Simulation summary

A Si atom (bonded to H and 3 C) of intact adsorbed SiHMe3 on bare a-InGaZnO4 (adsorbate coverage of 0.86 per nm²) was studied in r²SCAN+rVV10 (remark: one small patch, and a learned potential made the glass; at best metastable, as a reacted form is lower), where its Si–H bond length equals 1.56 Å, its minimum Si–C bond length equals 1.85 Å, its maximum bond distance r_max(Si–C) equals 1.86 Å and its height above the topmost non-hydrogen atom of the adsorbate-free surface equals 1.3 Å.